* ordered KNaS0.5Se0.5 (#99): DFT-HSE06 theoretical E_gap 3.2 eV
* Li2MoBr6 (R-3): PBEsol+DMFT maximum dynamically screened moment of a d shell in the paramagnetic state 1.932 μ_B, highest instantaneous on-site magnetic moment of the d electrons 2.374 μ_B, mass enhancement m*/m 3.190
* TiRu2RhAl2 (#10): DFT-r2SCAN cell volume per atom 14 Å³/atom
* HfZr3O8 (Pm): DFT-PBEsol (remark: doubtful: two programs disagree under PBEsol) formation enthalpy -3.5 eV atom⁻¹
* HfVI6 (#12), +1.5% (0001) biaxial strain: r²SCAN+D3(BJ) cell volume per atom 39 Å³/atom
* Sc2BiAsO6 (#160): MACE-MPA-0 (machine-learned potential) single-crystal elastic constant C11 169.6 GPa, single-crystal elastic constant C12 83.86 GPa, single-crystal elastic constant C13 37.25 GPa, single-crystal elastic constant C33 98.73 GPa, single-crystal elastic constant C44 0.10 GPa
* RbCsCd2As2 (P-3m1): DFT-r2SCAN (remark: without LO-TO splitting) maximum zone-center phonon frequency (no LO-TO splitting) 188 cm⁻¹
* CdBe3Se3Te (R3m): DFT-PBEsol mh* (harmonic average over directions) 0.390 m_e, G_Hill 32.66 GPa, aggregate Young's modulus Y (VRH) 83.98 GPa, single-crystal elastic constant C11 117.6 GPa, single-crystal elastic constant C12 47.71 GPa
* BeHgS2 (#115): PBEsol on HSE06 bands with spin–orbit coupling (remark: doubtful) 300 K electron mobility averaged over x, y and z 199.9 cm²/Vs, μe,ab (300 K) 189.3 cm²/Vs, c-axis electron mobility at room temperature 221.2 cm²/Vs, μn (∥ stress, 300 K) 221.2 cm²/Vs, mean transverse electron mobility (⊥ to the loading axis, 300 K) 189.3 cm²/Vs, directionally averaged hole mobility at room temperature 30.01 cm²/Vs
* YCuSi (#189): DFT-r2SCAN formation enthalpy -0.6 eV atom⁻¹
* LiYRhSb (F-43m): DFT-r2SCAN CBM effective mass 0.37 m_e
* AgGa3 (P4/mmm): WC density of electronic states g(E) within roughly 0.2 eV on either side of the Fermi level 0.334 states/eV per atom